Calculated properties

In2Sn(001) surface [No. 12], 13.0 Å film
functional: MS-B86bl
remark: doubtful
electronic DOS in a window of about ±0.2 eV centered on the Fermi energy: 0.452 states/eV per atom

Ta2Rh5Ni [No. 55], neutral missing Rh atom (site 3 of 3), 32-atom cell, from the pure elements
functional: optB86b-vdW
remark: doubtful: it includes the strain energy of another functional's geometry
energy of formation: 2.68 eV

ordered Ge0.25Si0.75 [No. 115]
functional: PBEsol
atomic volume: 20.6 Å^3/atom

TiNi4Al5 [P4/mmm]
functional: HSE06
remark: doubtful: it includes the strain energy of another functional's geometry
ΔHf: -0.67 eV/atom

Mg2Cd2S3Te [P3m1], (11-20) surface, 6.3 Å film
functional: vdW-DF2
calculated direct band gap: 1.734 eV

Zr4SnC2Sb(11-20) surface [No. 187], 8.4 Å film
functional: r²SCAN
electronic DOS in a window of about ±0.2 eV centered on the Fermi energy: 0.421 states/eV per atom

LaAgInGa [No. 216]
functional: HSE06
remark: doubtful: it includes the strain energy of another functional's geometry
ΔHf: -0.45 eV/atom

NbPt6Ga [No. 123], neutral missing Pt atom (next to 4 Ga and 8 Pt), 32-atom cell, from the pure elements
functional: r2SCAN+SOC
energy of formation: 1.08 eV

In4Ga3BSb8 [No. 156]
functional: MS-B86bl
atomic volume: 30.8 Å^3/atom

AsP5 [No. 8], atomically thin sheet, 1 layer
functional: rev-vdW-DF2
remark: doubtful
E_vac − E_CBM: 4.35 eV

YCu4As2 [P42/mnm], (100) surface, 7.3 Å film
functional: r²SCAN
electron work function: 4.59 eV

Zn2InAl2(100) surface [No. 139], 7.9 Å film
functional: HSE06
calculated E_gap: 0.00 eV

Cu4AlGa2BS8 [No. 5]
functional: r²SCAN
me*: 0.24 m_0

W3GeSi5 [No. 107]
functional: PET-MAD-S 1.6 (machine-learned potential)
atomic volume: 13.6 Å^3/atom

HfCrP, (001) surface slab, about 8 Å thick, with Fe for the outermost Hf
functional: PBEsol
remark: doubtful
electronic DOS in a window of about ±0.2 eV centered on the Fermi energy: 0.988 states/eV per atom
spin polarization near the Fermi level: -18.39 %
highest spin moment of any atom: 2.284 μB

BaPdP [P63/mmc], (11-20) surface, 6.2 Å film
functional: PBEsol
electron work function: 3.03 eV